{"formula": "a CuInP2S6-type monolayer of CuGaP2S6 in its polar form", "case": "the polar form is taken with its dipole pointing up, doped by two symmetric gates, carriers at 300 K, atoms held fixed", "xc": "DFT-PBEsol", "remark": "not checked against measurements; rough if the carriers fill a light pocket", "Fermi level minus the valence band maximum with 10×10¹³ holes per cm² [meV]": -96, "Fermi level minus the valence band maximum with 3×10¹³ holes per cm² [meV]": -23, "Fermi level minus the valence band maximum with 1×10¹³ holes per cm² [meV]": 17, "Fermi level minus the conduction band minimum with 1×10¹³ electrons per cm² [meV]": 78, "Fermi level minus the conduction band minimum with 3×10¹³ electrons per cm² [meV]": 204}